compound & case & method & remark & Gibbs free energy of reaction at 500 K and 1 bar [kJ mol⁻¹] \\
\hline
gas-phase reaction Ru(CO)4(NCMe) → Ru(CO)4 + MeCN & NCMe: acetonitrile & ωB97M-V//PBE0-D3(BJ) & this method missed its lab check & 0.0 \\